First-principles data

According to HSE06+D3, trigonal LuScH2ClI3 (P3m1, No. 156) has a calculated min. direct gap of 3.129 eV.
According to PBEsol, NiPSiO (Pmc21) (on the lattice of MnPSiO) has a N(E) within ~0.2 eV of E$_{F}$ of 0.532 states/eV per atom.
At the HISS level, Co$_{5}$Al$_{4}$Pb (P4/mmm) shows a calculated band gap of 0.00 eV.
At the rev-vdW-DF2 level, TiMo$_{3}$S$_{6}$Te$_{2}$ (P3m1) shows an atomic volume of 19.7 Å^3/atom.
According to SCAN, ZrAuIn (P4$_{2}$/mmc) has a N(E) within ~0.4 eV of E$_{F}$ of 0.559 states/eV per atom.
According to Stillinger-Weber (force field), Cd$_{2}$Hg$_{4}$S$_{3}$Se$_{3}$ (P3m1) (+2.4% biaxial strain in the (0001) plane) has an atomic volume of 27.2 Å^3/atom.
At the LDA (VWN) level, RuNi$_{3}$ (Pm$\bar{3}$m) (on the lattice of RuPd3) shows a N(E) within ~0.2 eV of E$_{F}$ of 1.706 states/eV per atom, a mean Fermi speed of 1.997 10⁵ m/s, a degree of spin polarisation around E$_{F}$ of -49.01 % and a maximum local spin moment of 1.538 μ_B.
According to rVV10, vanadium ditelluride (VTe$_{2}$) (P$\bar{3}$m1) has a net spin moment of 0.39 μB per atom.
At the PBEsol level, Ag$_{5}$Si (P$\bar{6}$2m) shows a N(E) within ~0.2 eV of E$_{F}$ of 0.337 states/eV per atom.
According to PBEsol, Zr$_{2}$Zn$_{3}$Ga (Fmmm) has a N(E) within ~0.4 eV of E$_{F}$ of 0.518 states/eV per atom.
At the HSE06+D3(BJ) level, calcium disulfide (CaS$_{2}$) (Pna2$_{1}$) shows a calculated min. direct gap of 3.234 eV.
According to PET-OMat-S (machine-learned potential), Ti$_{3}$NbMn$_{4}$ (Pmmm) has an incompressibility of 172 GPa.
At the PBEsol level, GaIn$_{4}$AsBi$_{4}$ (R3m) shows a N(E) within ~0.2 eV of E$_{F}$ of 0.167 states/eV per atom.
At the r²SCAN level, CrSn$_{2}$O$_{6}$ (P4$_{2}$/mnm) (-0.8% uniaxial strain along [110]) shows a net spin moment of 0.22 μB per atom.
According to MACE-MPA-0 (machine-learned potential), BaMg2LaFe (P4/mmm) (-2% biaxial strain in the (001) plane) has an atomic volume of 28.4 Å^3/atom.
According to SevenNet-0 (machine-learned potential), Nb$_{6}$WSi (Pm$\bar{3}$) (on the lattice of V6WSi) has an incompressibility of 564 GPa.